Calculated properties

Compound, Case, Functional, Remark, Result
Ta-terminated TaN(10−12) (tungsten carbide type) covered by CuPd(110), -, r2SCAN+rVV10, -, work of separation 4.07 J/m²; interfacial work of adhesion (bounded above by 2γ of the metal) 3.90 J/m²; wetting angle 0 deg; interface distance d_int 1.86 Å
P213 PtAl(100) on Fm-3m CaO(100), -, r2SCAN+rVV10, -, minimum atom–atom distance between film and substrate 1.93 Å; interface dipole potential 2.99 eV
P6_3/mmc PtSb(10-10)/P6_3cm YInO3(11-20) interface, -, r2SCAN+rVV10 with HSE06 band edges, this method failed a lab check: a barrier's change between two metals on one substrate, n-type Schottky barrier 0.48 eV; p-type Schottky barrier 3.09 eV
VN on diamond(111), -, DFT-r2SCAN, -, interfacial energy per unit area (γ_int) 3.17 J/m²
Pbcn MgNb2O6(100) on Fd-3m ZnGa2O4(111), -, r2SCAN+rVV10, -, work of separation 2.91 J/m²; minimum atom–atom distance between film and substrate 1.90 Å; interface dipole potential -1.34 eV
R-3m CaCN2(11-20)/I-42d AgInSe2(101) heterojunction, -, r2SCAN+rVV10 with HSE06 band edges, -, valence band offset Ev(film) − Ev(substrate) -1.07 eV; conduction band offset Ec(film) − Ec(substrate) 2.90 eV
"Ba0.5Pb0.5TiO3/YAl0.25In0.75O3 interface, pseudomorphic on KTaO3(001)", -, a dielectric-dependent hybrid with spin–orbit coupling, -, valence band offset Ev(first layer) − Ev(second layer) 0.756 eV; computed bandgap of the first layer 2.585 eV; computed bandgap of the second layer 5.266 eV
P4/mmm TiAl(110) on I-42d AgInTe2(001), -, r2SCAN+rVV10 with HSE06 band edges, this method failed a lab check: a barrier's change between two metals on one substrate, n-type Schottky barrier 0.40 eV; p-type Schottky barrier 0.39 eV
GaN(0001)–ZrW2 interface, -, r2SCAN with HSE06 band edges, this method failed its lab check, n-type Schottky barrier 1.88 eV; p-type Schottky barrier 1.27 eV
Ge- or Si-site B at the SiO2-on-Si0.75Ge0.25(001) interface, incorporated dose: 0.83x10^14 at/cm2, DFT-r2SCAN, an idealized interface; this method failed its lab check, E(solute at interface) − E(solute in bulk Si0.75Ge0.25) -0.45 eV
R-3m HgIn(11-20) on I-42d ZnSnSb2(100), -, r2SCAN+rVV10, this method failed a lab check: work of separation, work of separation 0.85 J/m²
Pbam Ca2SnO4(101)/Pna2_1 MgSiN2(100) heterojunction, -, r2SCAN+rVV10 with HSE06 band edges, -, valence band offset Ev(film) − Ev(substrate) -0.98 eV; conduction band offset Ec(film) − Ec(substrate) -2.09 eV